Calculated properties

- bare amorphous HfO2, reaction Ru(tmm)(CO)3 → Ru(tmm)(CO)2* + CO (Ru(tmm)(CO)3 = tricarbonyl(trimethylenemethane)ruthenium) at a full inhibitor layer of aniline (bound by aniline → C6H6N* + H*; 1.7 per nm²), less one molecule per cell,, 1.19 nm² cell, gas at 10 Pa: transition-state theory on r²SCAN+rVV10 (remark: not checked against measurements; one patch of a glass that a learned potential made; the reference layer relaxed to a lower form; with estimated vibrations) Arrhenius activation energy at 250 °C, relative to the adsorbed state 1.47 eV, log10 of the pre-exponential factor for the reaction from the adsorbed state in s⁻¹ at 250 °C 13.1, log10(k/s⁻¹) from the adsorbed state at 250 °C -1.0, common logarithm of the rate coefficient for the reverse process (per second) at 250 °C 7.9, Arrhenius desorption energy E_des of the gaseous product, T = 250 °C 0.40 eV, log10 of the attempt frequency for desorption of the volatile product in s⁻¹ at 250 °C 15.0
- clean (100) surface of TiN, reaction [CH3O3S]* + Mo(CO)6 → [CH3O3S]Mo(CO)5* + CO at a full inhibitor layer of methanesulfonic acid (bound by MeSO3H → CH3SO3* + ½ H2; 5.6 per nm²), less one molecule per cell,, in-plane cell area 1.78 nm², pressure of the gas 10 Pa: transition-state theory on r²SCAN+rVV10 (remark: not checked against measurements; with estimated vibrations) lg(r_net / s⁻¹) per site, competing pathways excluded, T = 150 °C -9.3, lg(r_net / s⁻¹) per site, competing pathways excluded, T = 250 °C -7.9, lg(r_net / s⁻¹) per site, competing pathways excluded, T = 350 °C -6.9
- amorphous SiO₂ slab terminated by 4.1 F per nm², reaction Mo(PhEt)2 → Mo(PhEt)* + PhEt (Mo(PhEt)2 = bis(ethylbenzene)molybdenum), lateral cell area: 1.45 nm²: r²SCAN+rVV10 (remark: not checked against measurements; a structure isn't fully relaxed; one patch of a glass that a learned potential made; the slab has a lower form) overall reaction energy, separated reactants to separated products 3.04 eV, reaction energy including product desorption, relative to the separated reactants, with the surface annealed 2.50 eV
- pristine W(110), reaction [C6H5N]H* + SiH3(NiPr2) → [C6H5N]SiH3* + HNiPr2 (SiH3(NiPr2) = (diisopropylamino)silane) at a full inhibitor layer of aniline (bound by aniline → C6H6N* + ½ H2; 2.7 per nm²), lateral cell area: 1.48 nm²: optB88-vdW//r²SCAN+rVV10 (remark: not checked against measurements; an unconfirmed saddle; other bonds change too; the true top may be higher) transition-state energy relative to the separated reactants -0.81 eV, E_a from the adsorbed state 0.72 eV